Computed values

With DD-PBE0, we obtain for an O vacancy in amorphous In-Ga oxide (In:Ga = 1:1) (180-atom sample no. 6, Fermi level at the conduction band minimum, against ½O2) (remark: a learned potential made the glass; not checked against measurements) a formation energy at the most stable site in charge state +2 of 2.71 eV and a formation energy at the most stable site in charge state 0 of 2.71 eV. With HSE06 (relaxed in HSE06), we obtain for hydrogen interstitial (H_i) in low-density amorphous InGaZnO4, density 5.24 g/cc (168-atom sample no. 7, Fermi level at the conduction band minimum, against ½H2) (remark: a learned potential made the glass; not checked against measurements; includes a lasting rearrangement of the glass) a formation energy of the charge -1 defect at its most stable site as an OH group with two electrons trapped alongside of -0.93 eV. With HSE06 (relaxed in HSE06), we obtain for interstitial H in amorphous Ga-Zn oxide (Ga:Zn = 2:1) (168-atom sample no. 2, Fermi level at the conduction band minimum, against ½H2) (remark: a learned potential made the glass; not checked against measurements) a formation energy at the most stable site in charge state +1 of -0.49 eV and an E_form at the most stable site (q = -1, hydride only for q = -1) of 0.20 eV. Calculations on O-site vacancy in the amorphous phase of In2O3 (180-atom sample no. 1, Fermi level at the conduction band minimum, against ½O2) with DD-PBE0 (remark: a learned potential made the glass; not checked against measurements) yield a formation energy at the most stable site in charge state +2 of 1.55 eV and a formation energy at the most stable site in charge state 0 of 2.34 eV. With HSE06 (relaxed in HSE06), we obtain for interstitial H in amorphous In-Ga-Zn oxide (In:Ga:Zn = 4:1:1) (174-atom sample no. 1, Fermi level at the conduction band minimum, against ½H2) (remark: a learned potential made the glass; not checked against measurements) a formation energy at the most stable site in charge state +1 of -1.61 eV and an E_form at the most stable site (q = -1, hydride only for q = -1) of 1.03 eV. Calculations on oxygen vacancy in amorphous In–Ga–O (In:Ga = 1:5) (mean over samples, Fermi level at the conduction band minimum, against ½O2) with DFT-r2SCAN (remark: a learned potential made the glass; not checked against measurements) yield a formation energy at the most stable site in charge state +2 of 2.60 eV and a formation energy at the most stable site in charge state 0 of 2.91 eV. With HSE06 (relaxed in HSE06), we obtain for interstitial hydrogen in amorphous gallium zinc oxide (Ga:Zn = 5:1) (174-atom sample no. 5, Fermi level at the conduction band minimum, against ½H2) (remark: a learned potential made the glass; not checked against measurements) a formation energy at the most stable site in charge state +1 of -0.13 eV, an E_form at the most stable site (q = -1, hydride only for q = -1) of 0.01 eV and a formation energy of the charge -1 defect at its most stable site as an OH group with two electrons trapped alongside of -0.19 eV.